First-principles data

According to HSE06-D3(BJ)//r2SCAN+rVV10, the reaction Zr* + 4 F* + 4 Hhfac(g) → Zr vacancy + Zr(hfac)4(g) + 4 HF(g) at a top Zr atom (originally bonded to 6 F; already out on the surface, 6.4 Å from its lattice site) on F-covered monoclinic ZrO2(-111), 18.0 F atoms/nm² (rebuilt surface structure, A_cell = 1.33 nm²) (remark: r2SCAN+rVV10 missed its lab check on which materials etch; the last uptake includes an O atom's return to its site; the surface has many rebuilt forms, and lower ones may exist; the surface is metastable, as it has a lower form) has an energy change of the overall reaction per etched atom of 2.05 eV.
According to r2SCAN+rVV10, the reaction Cr(NMe2)* + F* + Ga(NMe2)3(g) → Cr(NMe2)2* + GaF(NMe2)2(g) at a top Cr atom (originally bonded to 5 F) on CrF3(01-12), fivefold site (1.27 nm² slab cell) (remark: not checked against measurements; a ligand is more a radical than an anion; a state may be metastable; another spin state is close in energy; electrons also move or pair; includes a change of distant moments; its electronic state is in doubt) has a reaction energy for uptake of the ligand of 0.30 eV.
At the RPBE on r2SCAN geometries level, Ag dissolved in osmium (P6_3/mmc) (remark: the same calculation in r2SCAN missed its lab check on differences between solutes) shows an equilibrium Ea for diffusion via vacancies, from the ground-state site of 5.48 eV.
According to ωB97M-V/SMD//B3LYP-D4, the aqueous-phase attack of the OH⁻ ion that cleaves the Si–N bond of SiF3-NHSiH3 (a cluster representing silicon nitride) (1 extra explicit H2O, 1 M etchant, associative mechanism) (remark: this method missed its lab check; the change with temperature is unreliable; with so few waters the barrier may be far off; ωB97M-V's Si-N barriers are far below those from measured etch rates) has an activation free energy at 80 °C (largest rise from the reactants or any earlier minimum) of 76.4 kJ/mol and a log10 k (Eyring, per bond, k in s⁻¹, 80 °C, 1 M etchant) of 1.6.
According to HSE06 on r2SCAN geometries, an In atom (with a share of the trapped electrons; neighbours O at 2.12, 2.20, 2.25, 2.40 and 2.59 Å; nearest metal In at 2.70 Å; 2.92 Å from the defect) at interstitial H (charge -1; as a hydroxyl; nearest metals Ga at 2.3 Å, Ga at 2.6 Å, In at 2.6 Å, In at 2.9 Å and Ga at 3.1 Å) in amorphous In-Ga mixed oxide with a molar In-to-Ga ratio of 1:1 (remark: such values missed their lab check, which had only other elements; a learned potential made the glass; metals trap two of the electrons, and in HSE06 such forms are almost never as stable as charge +1; includes a lasting rearrangement of the glass) has a ¹¹⁵In quadrupole coupling C_Q (eQV_zz/h) of -321 MHz and an asymmetry parameter η of the electric field gradient tensor of 0.18.
At the r2SCAN level, V_{S}–Ti_{Mo} in molybdenite (moly disulfide) (P6_3/mmc) (2H polytype, at the measured lattice, charge -2, atom: Mo with 5 S at 2.37 to 2.40 Å, 2.4 Å from the defect) (remark: the vacancy's electrons may be shared out unevenly) shows a ground-state Bader charge of Mo of 1.00 e and a defect-induced change in the Bader charge on molybdenum of -0.24 e.
At the r2SCAN+rVV10 level, the etch step *Ga + *NH2 + HF(g) + NH3(g) → *Ga-F + NH3(g) + NH3(g) (HF turning NH2 into NH3, with NH3 as the proton's relay) on GaN (0001) face bearing NH3 on one in four first-layer Ga atoms and NH2 on all the others (1.05 nm² slab cell) (remark: not checked against measurements; the polar slab has an unscreened field) shows a co-adsorption energy of both molecules before reaction (negative if bound) of -1.13 eV, a ΔEr from isolated reactants to desorbed products of -1.29 eV, a most favorable ΔEr among the sites examined, with reactants and products both at infinite separation of -1.29 eV and an E(adsorbed products) − E(separated reactants) of -0.59 eV.
At the r2SCAN level, (10-10) cleavage through a layer of substitutional Sn on Al sites in aluminium nitride (P6_3mc) (wurtzite (B4), planar density of Sn: 1.62 at./nm² (1 per 4 planar primitive cells), electrically neutral cell, cut through the 1.79 Å interlayer gap, termination: Al and N on both sides, Sn on the relaxed post-cleavage surface) shows a net Bader charge of tin of 1.45 e, a shortest tin-nitrogen distance of 2.025 Å, a z(Sn) − z(topmost host atom) of 0.41 Å and a local magnetic moment on Sn of 0.26 Bohr magnetons.
According to r2SCAN, an O atom (bonded to 4 In; 3.13 Å from the defect) at an O vacancy holding one H (charge +1; as H on metal; the missing O was bonded to 3 In and 1 Zn; nearest metals In at 2.1 Å, In at 2.2 Å, In at 2.6 Å, Zn at 3.3 Å and In at 3.4 Å) in amorphous In-Zn mixed oxide with a molar In-to-Zn ratio of 5:1 (remark: such values missed their lab check; a learned potential made the glass) has a C_Q (e²qQ/h) of ¹⁷O of 3.65 MHz and an asymmetry parameter η of the electric field gradient tensor of 0.33.
At the HSE06 level, Na_{i}–S_{O} in α-quartz silicon(IV) oxide (P3_221) (charge 0, spin 1/2, about C1 symmetry, nucleus: Si with 4 O at 1.59 to 1.62 Å, 3.14 Å from the atom with the most spin) shows a spin density integrated over the atom's Voronoi cell of 0.012 electrons, an atomic s spin population ρs (PAW sphere) of 0.005 electrons, a site-projected net spin of p character (PAW sphere) of 0.006 electrons and a d-orbital spin population in the atom's PAW sphere of 0.002 electrons.
At the PBEsol on HSE06 geometries level, H_{i}–Ga_{Si} in zinc-blende SiGe (an ordered alloy, charge -1, spin 1/2, about Cs symmetry, nucleus: Si with 4 Ge at 2.38 to 2.40 Å, 8.23 Å from the atom with the most spin) (remark: this charge is never the stable one; probably depends on the cell's size) shows a spin density integrated over the atom's Voronoi cell of 0.009 electrons.
At the transition-state theory on PBEsol level, a single Zn adatom at a B step (with a triangular microfacet) of Ru(0001) (remark: the same calculation in r2SCAN+rVV10 missed its lab check on barriers; only a scale, as the barrier is under 3 kT) shows a rate constant k(250 °C) per path for terrace hops of 1.8e+11 s⁻¹ and a rate constant k(400 °C) per path for terrace hops of 3e+11 s⁻¹.
According to LAK on r2SCAN geometries, an In atom (bonded to 5 O; 3.53 Å from the defect) at an O vacancy holding two H (charge 0; as two H on metals; the missing O was bonded to 4 In; nearest metals In at 2.2 Å, In at 2.2 Å, In at 2.2 Å, In at 2.4 Å and In at 3.7 Å) in amorphous In-Ga mixed oxide with a molar In-to-Ga ratio of 3:1 (remark: such values missed their lab check, which had only other elements; a learned potential made the glass) has a ¹¹⁵In quadrupole coupling C_Q (eQV_zz/h) of 296 MHz.
At the optB88-vdW//rev-vdW-DF2 level, the surface step Al(acac)(CH3)2* → Al(acac)(CH3)* + CH3* over Rh(100) (acac: acetylacetonate) (remark: this method puts whole depositions too far uphill) shows an energy of reaction with all species adsorbed separately of -0.52 eV.
According to HSE06, Ni_{i} in alpha-aluminum(III) oxide (R-3c) (charge +3, spin 1/2, about Ci symmetry, nucleus: Al with 6 O at 1.80 to 1.98 Å and 1 Ni at 2.28 Å, 2.28 Å from the atom with the most spin, mean of 2 alike) has a ²⁷Al nuclear quadrupole coupling constant (NQCC) of -1.08 MHz, a ηQ of 0.21, a spin density integrated over the atom's Voronoi cell of -0.002 electrons and a site-projected net spin of p character (PAW sphere) of -0.001 electrons.
At the RPBE on rescaled PBEsol geometries level, a free-standing 0.69 nm thick (100) film of Ni (Fm-3m) (4 atomic layers) shows a density of states at the Fermi level of 2.00 states/(eV atom).